Simulation summary

We ran r2SCAN on Mg₆SnAl [P4/mmm] (on the lattice of Mg6GaAl) and found that its electrical resistivity at 300 K is 6.7 μΩ cm.
When fcc Cu (+3.6% shear strain between [001] and [110]) is calculated with r2SCAN, the electrical resistivity at 300 K is 1.7 μΩ cm. Experiment gives unstrained Cu (fcc, Fm-3m) a resistivity of 1.7 μΩ cm (298 K).
We ran PBEsol on CaLaSi₂ [Cmcm] and found that its electrical resistivity at 300 K is 43.0 μΩ cm.
When TaGa₂Al [I4̄m2] is calculated with r2SCAN (remark: doubtful), the electrical resistivity at 300 K is 26.7 μΩ cm.
When Nb₄W₃Mo₂ [P3̄m1] is calculated with PBEsol, the electrical resistivity at 300 K is 4.6 μΩ cm.
We ran r2SCAN on YGeS [P4/nmm] and found that its electrical resistivity at 300 K is 27.7 μΩ cm.
We ran PBEsol on Pt₃In [P6₃/mmc] and found that its electrical resistivity at 300 K is 31.4 μΩ cm.
When V₃Cu₂ [I4/mmm] is calculated with r2SCAN, the electrical resistivity at 300 K is 36.9 μΩ cm.
When MgInCu₄ [F4̄3m] is calculated with PBEsol, the electrical resistivity at 300 K is 8.5 μΩ cm.
We ran PBEsol on W7Ge [Pm-3] and found that its electrical resistivity at 300 K is 29.4 μΩ cm.
We ran PBEsol on L12 Pt3Ag [Pm-3m] and found that its electrical resistivity at 300 K is 7.5 μΩ cm.
We ran r2SCAN on ordered Ta₀.₅Nb₀.₅W₀.₅Mo₀.₅ [F4̄3m] and found that its electrical resistivity at 300 K is 4.9 μΩ cm.
When PdAuIn4 [P4/mmm] is calculated with r2SCAN, the electrical resistivity at 300 K is 6.8 μΩ cm.
We ran r2SCAN on ordered ScSe₀.₅S₀.₅ [R3̄m] and found that its electrical resistivity at 300 K is 48.0 μΩ cm.
We ran PBEsol on Zr₆CN₅ [P3̄1m] and found that its electrical resistivity at 300 K is 21.3 μΩ cm.
When Nb₂NiSi₂ [Immm] is calculated with r2SCAN, the electrical resistivity at 300 K is 25.4 μΩ cm.
We ran PBEsol on Au₂PtZn₄ [R3̄m] and found that its electrical resistivity at 300 K is 9.7 μΩ cm.
We ran r2SCAN on SrAuAl₃ [I4mm] and found that its electrical resistivity at 300 K is 12.8 μΩ cm.
When Ca₄SnAs [P4/mmm] is calculated with PBEsol, the electrical resistivity at 300 K is 36.9 μΩ cm.
We ran r2SCAN on CaCu₂Al [P6₃/mmc] and found that its electrical resistivity at 300 K is 6.6 μΩ cm.
We ran r2SCAN on ZrHfRu [I4mm] and found that its electrical resistivity at 300 K is 27.4 μΩ cm.
We ran PBEsol on MgWPd₆ [P4/mmm] (remark: doubtful) and found that its electrical resistivity at 300 K is 38.2 μΩ cm.
We ran PBEsol on CuZrGe [I4/mmm] (on the lattice of CuTiGe) and found that its electrical resistivity at 300 K is 9.5 μΩ cm.
We ran PBEsol on CaCu₂P₂ [P3̄m1] and found that its electrical resistivity at 300 K is 23.9 μΩ cm.
We ran PBEsol on CaSc2Te3 [P-3m1] (on the lattice of CaY2Te3) and found that its electrical resistivity at 300 K is 101.1 μΩ cm.
We ran PBEsol on Nb₄InSiC₂ [P6̄m2] and found that its electrical resistivity at 300 K is 25.5 μΩ cm.
When Be₅Pd [F4̄3m] is calculated with r2SCAN, the electrical resistivity at 300 K is 23.3 μΩ cm.
We ran PBEsol on Zr₃AlC₂ [P6₃/mmc] (on the lattice of Ti3AlC2) and found that its electrical resistivity at 300 K is 49.3 μΩ cm.
We ran r2SCAN on W₂TaMo₃ [P4mm] (on the lattice of Ti2TaMo3) and found that its electrical resistivity at 300 K is 5.5 μΩ cm.
When Zr₂AuAg [Pmmm] (on the lattice of Zr2AuZn) is calculated with PBEsol, the electrical resistivity at 300 K is 20.7 μΩ cm.
When Pt5Cu [P-62m] is calculated with r2SCAN, the electrical resistivity at 300 K is 41.8 μΩ cm.
We ran PBEsol on Hf₂WB₂ [P4/mbm] (on the lattice of Ta2WB2) and found that its electrical resistivity at 300 K is 11.0 μΩ cm.